Within LAK on r²SCAN geometries, an O atom (bonded to 1 In and 3 Zn; 3.32 Å from the defect) at an O vacancy (charge 0; the missing O was bonded to 2 In and 1 Zn; nearest metals In at 1.7 Å, In at 2.2 Å, Zn at 2.4 Å, In at 3.0 Å and In at 3.1 Å) in amorphous In-Ga-Zn oxide (In:Ga:Zn = 2:1:3) (remark: such values missed their lab check; a learned potential made the glass) is found to have a ¹⁷O C_Q of -1.65 MHz.
Within r2SCAN, zinc-blende Al0.75Sc0.25N co-doped with 4.17% Si on the cation sublattice and 4.17% C on the anion sublattice (relaxed lattice parameters and positions (zero stress), one Al34Sc12Si2C2N46 SQS, no configurational averaging) (remark: not checked against measurements) is found to have an a-axis lattice constant of 4.496 Å.
Within HSE06, a platinum-for-gallium substitution (Pt_Ga) in zinc-blende AsGa in F-43m (global-minimum configuration found for each charge state) (remark: the spin is unsure) is found to have a principal value of the isotropic elastic dipole tensor, P, for q = 0 (positive = expansive) of -0.1 eV.
Within r²SCAN+rVV10, the etch step (*N)2(*NH)Si(CH3) + HCl(g) → (*N)2(*NH)SiCl + CH4(g) (HCl replacing CH3) on β-Si3N4(0001) with 6.0 NH2 and 6.0 NH per nm² (1.50 nm² cell) is found to have a Si–Cl distance of the newly created bond at the product geometry of 2.10 Å.
Within rev-vdW-DF2, the band of the rock of CH3 bonded to Si (mixed with the rock of CH3 bonded to Mo and Si; the lower in wavenumber of 2 such; one mode per cell) at the reacting site after the step SiMe3(NMe2) → SiMe3* + NMe2* on bare Mo(110) (1.1 nm² cell) (remark: not checked against measurements; the product may have lower forms) is found to have an IR intensity per cell with the field normal to the surface of 0.5 km/mol.
zinc blende AlN with Sb on 4.17% of the cation sites (stress-free, one quasi-random Al46Sb2N48 cell) was studied in r²SCAN+rVV10, where its ECN of Al equals 4.0, its d_mean(Al), bond length equals 1.896 Å, its ECN of Sb equals 4.0, its d_mean(Sb), bond length equals 2.130 Å, its ECN of N equals 3.9 and its d_mean(N), bond length equals 1.901 Å.
A Ga atom (with a share of the trapped electrons; neighbours O at 1.85, 1.89 and 1.91 Å; nearest metal Ga at 2.60 Å; 1.71 Å from the defect) at an O vacancy (charge 0; the missing O was bonded to 3 Ga; nearest metals Ga at 1.4 Å, Ga at 1.7 Å, Ga at 2.4 Å, Ga at 3.5 Å and In at 3.6 Å) in amorphous In-Ga-Zn oxide (In:Ga:Zn = 1:4:1) was studied in HSE06 ΔSCF on r²SCAN geometries (remark: not checked against measurements; a learned potential made the glass), where its Ga 2p chemical shift in binding energy, referenced to the average of all Ga sites in the defect-free film equals -0.58 eV.
Within r²SCAN+rVV10, the band of the bend of SiH bonded to three Si (8 modes per cell) beside the reacting site before the step BCl3(g) → BCl2* + Cl* (at two bonded surface atoms (bare Si and bare Si)) on otherwise H-covered Si(110) (1.3 nm² cell) (remark: not checked against measurements) is found to have an IR intensity per cell with the field normal to the surface of 4.6 km/mol.
CH2CNH on the mixed aluminum/ruthenium-terminated RuAl (110) surface was studied in detailed balance with unit sticking on optB88-vdW//rev-vdW-DF2 (remark: the same calculation in rev-vdW-DF2 missed its lab check on binding energies), where its log10 k_des(200 °C) in s⁻¹ equals -7.4, its log10 k_des(300 °C) in s⁻¹ equals -2.9 and its log10 k_des(400 °C) in s⁻¹ equals 0.2.
A lanthanum–titanium defect pair (La_Zr–Ti_Hf) in HfO4Zr in Pc (ordered phase of the alloy, minimum-energy defect configuration at each q) was studied in HSE06 (remark: the supercell may bias an open shell's anisotropy; its two charges lie on unlike sites or axes; not checked against measurements), where its thermodynamic transition level ε(-1/-2) relative to the valence band maximum at a hydrostatic volumetric strain of -1.5% equals 3.980 eV, its thermodynamic transition level ε(-1/-2) relative to the valence band maximum at a hydrostatic volumetric strain of +1.5% equals 3.852 eV, its ε(-1/-2) − E_VBM at -2% biaxial (001) strain equals 3.997 eV, its ε(-1/-2) − E_VBM at +2% biaxial (001) strain equals 3.894 eV, its ε(-1/-2) − E_VBM under [100] uniaxial stress at -1% strain equals 3.904 eV and its ε(-1/-2) − E_VBM under [100] uniaxial stress at +1% strain equals 3.918 eV.
The reaction O-H* + SiMe2(OMe)2 → O-SiMe2(OMe)* + MeOH (first ligand exchange) on hydroxylated α-Al2O3(0001) slab carrying 15.3 bridging OH groups per square nanometre (periodic cell with a 1.37 nm² cross section) was studied in HSE06-D3(BJ)//r²SCAN+rVV10, where its lowest unoccupied eigenvalue of the final-state slab (E_vac = 0, any gas-phase product removed) equals -0.64 eV.
Within PBE0-D3(BJ)//ωB97X-D3(BJ), the gas-phase dissociative ionization e⁻ + Ti(OMe)4(AsH3) → Ti(OMe)3(AsH3) + OCH3⁺ (rearranged) + 2 e⁻ (remark: not checked against measurements) is found to have a reaction threshold energy from thermochemistry at 0 K of 11.28 eV.